First-principles data

Formula & Symmetry & System & Method & Remark & Surface energy per unit area [J/m2] \\
\hline
monoclinic Pd5 Se4 (001) surface & P2_1/c, No. 14 & 10.8 Å film & vdW-DF2 & doubtful: it includes the strain energy of another functional's geometry & 0.35 \\